Simulation summary

crystal  symmetry  functional  remark  result
MgGa2Se4  Fd-3m  r2SCAN  doubtful  direction-averaged hole mass m_h (harmonic mean) 0.664 m_0
Al5PAs3Sb  Imm2, #44  AK13  doubtful  direction-averaged hole mass m_h (harmonic mean) 0.403 m_0
HfSe2Br2  C2/m  BEEF-vdW  -  direction-averaged hole mass m_h (harmonic mean) 2.516 m_0
HfZrN2O  I4mm, #107  WC  doubtful  direction-averaged hole mass m_h (harmonic mean) 0.577 m_0
SrCa2O3  P-3m1, #164  v2-sregTM  -  direction-averaged hole mass m_h (harmonic mean) 0.861 m_0
K2Li2ZrTe4  C222, #21  PBEsol  -  direction-averaged hole mass m_h (harmonic mean) 0.582 m_0; Hill-averaged shear modulus G_H 6.45 GPa; VRH Young's modulus 16.84 GPa; largest normal-mode wavenumber at the simulation cell's Brillouin-zone center 379.7 cm^-1; ν (Hill average) 0.306; polycrystalline longitudinal elastic wave velocity v_l 2.440 km s⁻¹
Ba4SbTe2Br  I4/mmm  PBEsol  -  direction-averaged hole mass m_h (harmonic mean) 0.322 m_0; Hill-averaged shear modulus G_H 16.34 GPa; VRH Young's modulus 41.25 GPa; C11 75.66 GPa; C12 7.96 GPa
Li2SrSe2  P-3m1, #164  PBEsol+D3(BJ)  -  direction-averaged hole mass m_h (harmonic mean) 0.488 m_0
La2OS2  Ibam  r2SCAN+D3(BJ)-ATM  -  direction-averaged hole mass m_h (harmonic mean) 0.632 m_0
Sr2AgAuAsPO8  Amm2, #38  mBEEF  -  direction-averaged hole mass m_h (harmonic mean) 1.840 m_0; ΔH_mix relative to Sr2Ag2AsPO8 (Amm2) and Sr2Au2AsPO8 (Amm2) 8.976 meV atom⁻¹
NaFeO6Cl  P312, #149  LDA+U  -  direction-averaged hole mass m_h (harmonic mean) 1.706 m_0; max. atomic spin moment m_s 1.935 μB
Ba2SrB2O6  C2/m, #12  r2SCAN  doubtful  direction-averaged hole mass m_h (harmonic mean) 1.964 m_0
Au2SiS3  Cc, #9  r2SCAN+rVV10  -  direction-averaged hole mass m_h (harmonic mean) 0.620 m_0
SiGeS2Se2  P21  LDA  -  direction-averaged hole mass m_h (harmonic mean) 1.115 m_0; ΔH_mix relative to SiSSe (P21/c) and GeSSe (P21/c) 0.278 meV atom⁻¹
CaPb2Cl6  C2/m, #12  TASK  -  direction-averaged hole mass m_h (harmonic mean) 2.815 m_0
Na2RaSiS4  I-42m, #121  PBEsol  -  direction-averaged hole mass m_h (harmonic mean) 1.287 m_0; Hill-averaged shear modulus G_H 15.39 GPa; VRH Young's modulus 40.47 GPa; C11 71.00 GPa; C12 22.42 GPa
InSbO3  Pna21, #33  MGGAC  -  direction-averaged hole mass m_h (harmonic mean) 1.439 m_0
Pb4CdTeSe4  I4/m, #87  BEEF-vdW  -  direction-averaged hole mass m_h (harmonic mean) 0.336 m_0
Pb2Hg2Zn3Te7  R3m, #160  r2SCAN+rVV10  -  direction-averaged hole mass m_h (harmonic mean) 0.470 m_0
CsBrF2  P63/mmc, #194  PBEsol  doubtful  direction-averaged hole mass m_h (harmonic mean) 3.311 m_0
Na2Be2PAs  P-6m2, #187  LDA  -  direction-averaged hole mass m_h (harmonic mean) 0.351 m_0
ScGa2N3  Imm2, #44  r2SCAN  doubtful  direction-averaged hole mass m_h (harmonic mean) 1.995 m_0
CsBaP  P4/nmm, #129  r2SCAN  doubtful  direction-averaged hole mass m_h (harmonic mean) 1.248 m_0
K2PI5  I4mm, #107  PBEsol  -  direction-averaged hole mass m_h (harmonic mean) 1.056 m_0